Simulation summary

Experimentally, Ge3N4 (phase not stated) has a density of 5.25 g/cm³ (300 K). We ran HSE06+D3 on Ge3N4 (R-3m) and found that its calculated E_g (direct) is 3.93 eV and its density ρ is 6.08 g cm⁻³.
When RbTlGa₂Te₃ (#10) is calculated with r2SCAN+rVV10, the E_f is -0.60 eV atom⁻¹.